First-principles data

r2SCAN predicts that CoAg6Cu5 in Immm has a mean atomic volume of 14 Å^3/atom.